Computed values

formula; symmetry; theory; calculated Eg (direct) [eV]
Na₂CuGaP₂; Pmmn; DFT-HSE06; 0.87